Computed values

* LiSr2NiN2 (Pmmm): r²SCAN modulus of rigidity 37 GPa, Young's modulus (Y) 95 GPa
* Au4ZnIn2Sn3 (P3m1): r²SCAN modulus of rigidity 10 GPa, Young's modulus (Y) 27 GPa
* CaCu3Se3 (R-3): r²SCAN modulus of rigidity 23 GPa, Young's modulus (Y) 60 GPa
* BaPd2P4 (I4/mmm): r²SCAN modulus of rigidity 36 GPa, Young's modulus (Y) 97 GPa
* ErPdP (Pnma): r²SCAN modulus of rigidity 68 GPa, Young's modulus (Y) 174 GPa
* Nb2Mo2C3 (C2/m): r²SCAN modulus of rigidity 124 GPa, Young's modulus (Y) 314 GPa
* BaCu2SnS4 (P3_121): r2SCAN+rVV10 modulus of rigidity 28 GPa, Young's modulus (Y) 74 GPa
* famatinite Cu3SbS4 (I-42m): PBEsol modulus of rigidity 28 GPa, Young's modulus (Y) 74 GPa